Crystal & Space group & Functional & Phonon-limited resistivity at 300 K along the best direction in r2SCAN [μΩ cm] \\
\hline
LiYCu2Sb2 & P-3m1 & r2SCAN & 39.99 \\